Li3Cu8 (P-1), (11-1) surface by DFT (r2SCAN) → E_surf 1.1 J/m²
orthorhombic Tl2Cu2SnTe4 (No. 72), (110) face by r²SCAN+rVV10 → E_surf 0.3 J/m²
inverse spinel MgGa2O4 (Imma), (110) surface by DFT (r2SCAN) → E_surf 1.6 J/m²
tetragonal NiRh3Zn4 (No. 123), (103) face, no spin by DFT (r2SCAN) → E_surf 2.0 J/m²
LaNiGa2 (Cmmm), (111) surface, no spin by DFT (r2SCAN) → E_surf 1.2 J/m²
tetragonal Th2Ge (No. 140), (103) face by DFT (r2SCAN) → E_surf 1.4 J/m²
orthorhombic SrGa2B2O7 (No. 63), (112) face by DFT (r2SCAN) → E_surf 1.0 J/m²
tetragonal Hf2InGa2 (No. 127), (100) face by DFT (r2SCAN) → E_surf 1.3 J/m²
cubic PtSbTe (No. 198), (100) face by DFT (r2SCAN) → E_surf 0.4 J/m²
orthorhombic Cs2Hg3Se4 (No. 72), (031) face by r²SCAN+rVV10 (remark: perhaps lowered by a distortion) → E_surf 0.3 J/m²
orthorhombic YSeF (No. 63), (110) face by DFT (r2SCAN) → E_surf 0.5 J/m²
orthorhombic RuNbO4 (No. 65), (130) face by DFT (r2SCAN) → E_surf 1.1 J/m²
monoclinic HfZr4N (No. 15), (301) face by DFT (r2SCAN) → E_surf 2.0 J/m²
Sc6Mg2N (Fm-3m), (111) surface by DFT (r2SCAN) → E_surf 1.3 J/m²
C40 TaSi2 (No. 181), (0001) face by DFT (r2SCAN) → E_surf 2.5 J/m²
monoclinic Cs2Cd2O3 (No. 14), (10-2) face by DFT (r2SCAN) → E_surf 0.4 J/m²
Mg2Cu (Fddd), (131) surface by DFT (r2SCAN) → E_surf 1.1 J/m²
orthorhombic Gd7Ir2Te2 (No. 44), (010) face by r²SCAN+rVV10 → E_surf 0.9 J/m²
rhombohedral Fe3CoGa (No. 166), (0001) face by DFT (r2SCAN) → E_surf 2.3 J/m²
monoclinic ordered CdGeAs0.5P1.5 (No. 5), (100) face by r²SCAN+rVV10 → E_surf 0.9 J/m²
orthorhombic MgNiIr (No. 74), (103) face by DFT (r2SCAN) → E_surf 1.9 J/m²
rhombohedral Zr5Ge2C3 (No. 166), (01-12) face by DFT (r2SCAN) → E_surf 1.8 J/m²
La3RuGe3 (Cmcm), (001) surface by DFT (r2SCAN) → E_surf 0.9 J/m²
hexagonal MgNi3Rh3P4 (No. 187), (11-21) face, no spin by DFT (r2SCAN) → E_surf 1.4 J/m²
orthorhombic ZrFeIr (No. 74), (100) face by DFT (r2SCAN) → E_surf 2.4 J/m²
orthorhombic Ni3B (No. 62), (111) face, no spin by r²SCAN+rVV10 → E_surf 2.9 J/m²
Y4CuTe3 (Cmmm), (010) surface by r²SCAN+rVV10 → E_surf 0.7 J/m²
ThNbGe2 (Pnma), (103) surface by r²SCAN+rVV10 → E_surf 1.6 J/m²
rhombohedral Y2AgS (No. 166), (10-14) face by DFT (r2SCAN) → E_surf 0.8 J/m²
Sr5La6Nb4O24 (C2/c), (22-1) surface by DFT (r2SCAN) → E_surf 1.0 J/m²
hexagonal Hf5Sn3 (No. 193), (10-11) face by DFT (r2SCAN) → E_surf 1.7 J/m²
cubic Sc4Sb3 (No. 220), (110) face by r²SCAN+rVV10 → E_surf 1.2 J/m²